Simulation summary

- rhombohedral ordered Sn0.5Ge0.5Se0.5Te0.5 [R3m], (010) surface, 4.2 Å film: HSE06 ionization energy 4.99 eV